Computed values

crystal & space group & method & ΔE$_{f}$ [eV/atom] & experiment \\
\hline
Nb$_{6}$V$_{7}$ & #166 & DFT (PBE) & -0.02 & - \\
GaBH4 & R3m & DFT (r2SCAN) & 0.09 & - \\
RbK2Si3B2O10Cl & P1 & DFT (r2SCAN) & -2.72 & - \\
chalcopyrite InGaP$_{2}$ & #122 & r2SCAN+rVV10 & -0.42 & - \\
NaZnFe2O4 & R-3m & DFT (r2SCAN) & -1.58 & - \\
PtBe$_{2}$ & #139 & DFT (PBEsol) & -0.54 & - \\
Rb$_{2}$NbOCl$_{5}$ & #107 & DFT (r2SCAN) & -2.10 & - \\
BaCaNH & #166 & r2SCAN+rVV10 & -0.83 & - \\
BaF2 & P-62m & DFT (r2SCAN) & -4.16 & BaF2 (Fm-3m): formation enthalpy = -287.9 kcal/mol (298 K) \\
PdThN & #129 & r2SCAN+rVV10 & -1.33 & - \\
Rb2BaO2 & P-3m1 & hybrid DFT (HSE06) & -1.51 & - \\
LiAgGe$_{2}$Te$_{3}$ & #160 & r2SCAN+rVV10 & -0.23 & - \\
Na$_{2}$ThSb$_{2}$ & #164 & DFT (r2SCAN) & -0.82 & - \\
HfZrSn & #139 & DFT (r2SCAN) & -0.45 & - \\
Sr$_{2}$AgPI$_{2}$ & #164 & r2SCAN+rVV10 & -1.39 & - \\
MoB3 & R-3m & DFT (r2SCAN) & -0.34 & - \\
ScHg4H3 & P3m1 & r2SCAN+rVV10 & -0.21 & - \\
Zr$_{3}$ReIn & #107 & DFT (r2SCAN) & -0.29 & - \\
BaCa2PtAu3 & Imm2 & DFT (r2SCAN) & -0.84 & - \\
Ce$_{2}$RuCN$_{2}$ & #71 & DFT (r2SCAN) & -1.00 & - \\
PdGe$_{2}$ & #205 & DFT (r2SCAN) & -0.04 & - \\
Ba$_{2}$Zn$_{3}$As$_{2}$O$_{2}$ & #139 & DFT (r2SCAN) & -1.47 & - \\
NaSbN2 & R-3m & DFT (r2SCAN) & 0.01 & - \\
YRhH4 & C2/m & DFT (r2SCAN) & -0.52 & - \\
SrAs2 & P21/m & r2SCAN+rVV10 & -0.92 & - \\
SrZnAl & #62 & DFT (r2SCAN) & -0.27 & - \\
Li$_{2}$Be$_{2}$Se$_{3}$ & #166 & HSE06+D3 & -0.94 & - \\
Ca$_{5}$Ag$_{2}$Cd & #140 & DFT (r2SCAN) & -0.29 & - \\
CaI$_{2}$·2H$_{2}$O & #12 & rev-vdW-DF2 & -1.26 & - \\
CsAu$_{2}$Ga & #166 & DFT (r2SCAN) & -0.29 & - \\
Na6Li2Hg & I4/mmm & DFT (r2SCAN) & -0.09 & - \\
Ti$_{4}$H$_{3}$ & #220 & DFT (r2SCAN) & -0.30 & - \\